{"formula": "short-circuited capacitor of tetragonal P4mm PbTiO3(001) with Ir-terminated IrAl(001) electrodes", "case": "16 cation planes thick, ending in TiO2 below and PbO above, CsCl-type IrAl strained to fit the film, abrupt single-domain model, polarized toward the top interface, at the interface that the polarization points toward", "xc": "r2SCAN+rVV10", "remark": "not checked against measurements; the electrode is strained by up to 8.3%", "number of contacts per unit area between film Pb and electrode Ir atoms [per nm²]": 6.6, "closest Pb(film)···Ir(electrode) contact [Å]": 2.68, "average Pb(film)–Ir(electrode) contact distance [Å]": 2.68}